Formula & Symmetry & Theory & Volume [Å³/atom] \\
\hline
Hf$_{3}$SiC & Cmcm & r²SCAN+rVV10 & 16.3 \\
Ho6BiO12 & R-3 & r²SCAN & 13.7 \\